Task: estimate the PET-OMAD-S (machine-learned potential) result for tetragonal intermetallic WRu5Al4 (P4/mmm).
Answer: c44 127.2 GPa, ν_H 0.295, longitudinal wave velocity of the polycrystalline aggregate 6.055 km s⁻¹, speed of sound (shear waves, polycrystal) 3.263 km s⁻¹ and Debye temperature derived from elastic moduli 455.8 K

Q: What does r²SCAN give for orthorhombic cesium magnesium copper arsenide (CsMg2Cu2As3) (Pmmm)?
A: The volume is 23.4 Å3/atom.

Q: What does LAK give for orthorhombic ruthenium palladium iridium silicide (RuPd3Ir2Si3) (Amm2) (remark: doubtful: it includes the strain energy of another functional's geometry)?
A: The heat of formation is -0.46 eV/atom.

Task: estimate the HSE06 result for A15 IrTi3.
Answer: computed energy gap 0.00 eV
Experimentally, it has a band gap of 0 eV (A15, a metal, no gap).

Q: What does r²SCAN give for monoclinic vanadium indium oxide (V2InO6) (C2/m) ((001) in-plane biaxial strain of +0.75%)?
A: The a-axis length is 9.510 Å, the lattice parameter b is 3.592 Å, the length of lattice vector c is 6.733 Å, the calculated density is 5.013 g/cm^3, the mean NN distance is 1.819 Å and the minimum first-shell distance around In is 2.153 Å.

Q: What does LDA give for cubic intermetallic CoPt7 (Fm-3m) ((001) in-plane biaxial strain of +2%, no out-of-plane cell relaxation) (remark: doubtful)?
A: The electronic DOS in a window of about ±0.2 eV centered on the Fermi energy is 1.525 states/eV per atom.

Q: What does WC give for TlSbF8 (Amm2) (remark: doubtful: it relaxed to a cell whose proportions differ from the given one's by over 8%)?
A: The CBM effective mass is 0.38 m_0.

Task: estimate the rev-vdW-DF2 result for trigonal HgB2C8N8 (P-3m1) (under 0.5 GPa pressure).
Answer: volume 16.1 Å3/atom

Q: What does PBEsol+DMFT give for monoclinic nickel diselenide (C2/m)?
A: The maximum PM-phase persistent d-shell moment is 0.182 μ_B, the max. d-shell μ_inst is 1.089 μ_B and the quasiparticle mass enhancement 1/Z is 1.272.

Q: What does r²SCAN give for Lu6O3N2 (C2/m)?
A: The minimum first-shell distance around Lu is 2.287 Å and the maximum first-shell Lu–neighbour separation r_max is 2.387 Å.

Q: What does LDA give for orthorhombic intermetallic CoAgInBi (Pmn21) (-1.5% axial strain in the [100] direction)?
A: The volume is 19.4 Å3/atom.

Task: estimate the r²SCAN result for CrRu2MgZn (Pmmn).
Answer: volume 14.0 Å3/atom

Q: What does r²SCAN give for Ga5B3N7Sb (P3m1)?
A: The electronic DOS in a window of about ±0.4 eV centered on the Fermi energy is 0.059 states/eV per atom.

Q: What does LDA give for tetragonal copper zirconium phosphide (CuZrP2) (P4/nmm) (under 3 GPa pressure)?
A: The volume is 14.1 Å3/atom.

Task: estimate the HSE06 result for KAlTe2 (P42/m) (+3% biaxial strain in the (001) plane).
Answer: volume 52.5 Å3/atom

Q: What does OFR2 give for trigonal nickel rhodium fluoride (NiRhF6) (P-3)?
A: The maximum spin magnetic moment on a single atom is 1.592 μ_B.